Computed values

Calculations on SbCrF6 in R-3 with DFT-r2SCAN (remark: doubtful: two programs disagree under PBEsol) yield a lattice parameter a of 5.270 Å. With DFT-HSE06, we obtain for Cd2AsI in I-42d (at 1 GPa) a calculated bandgap of 1.51 eV. Calculations on SOCl2 in P21/m with r²SCAN+D3(BJ) (remark: doubtful) yield a b lattice parameter of 10.29 Å and a cell parameter along the c axis of 4.383 Å. With DFT-r2SCAN, we obtain for MgAgKS2 in P2/c a total (electronic + ionic) dielectric constant of 11.0.